Task: estimate the DFT-HSE06 result for GaS2Se4Y3 (space group P1).
Answer: ΔH_mix relative to Y3GaS6 (Cmc21) and Y3GaSe6 (Cmc21) 6.029 meV/atom